Simulation summary

loss of one H atom from adsorbed C2H5 to the Al/Ni-terminated NiAl(110) surface, leaving C2H4* and H* / harmonic transition-state theory on optB88-vdW//rev-vdW-DF2 (remark: the same calculation in rev-vdW-DF2 missed its lab check on barriers) / log10(kf/s⁻¹) at 200 °C: 3.5 / log10(kf/s⁻¹) at 300 °C: 5.0 / log10(kf/s⁻¹) at 400 °C: 6.1 / base-10 logarithm of the per-site reverse rate constant in s⁻¹ at 300 °C and unit coverages: 6.3
amorphous indium gallium zinc oxide with an atomic ratio of In:Ga:Zn = 1:3:2, O atom (neighbours Ga at 1.84 Å (which has 4 O), Ga at 1.88 Å (5 O), In at 2.15 Å (6 O)), quenched sample no. 3, free of defects, convolved with a 1 eV broadening function, energies calibrated on the observed peak of ZnO / LAK with a full core hole on r2SCAN geometries (remark: such values missed their lab check; a learned potential made the glass) / oxygen K-edge XAS onset (0.25 Mb cross-section threshold): 532.32 eV / center of gravity of the O K-edge absorption from 528 to 548 eV: 538.76 eV / 1st peak energy in O K-XANES (of 2 peaks): 533.8 eV / energy of the 2nd of 2 peaks in the O K-edge XANES: 538.0 eV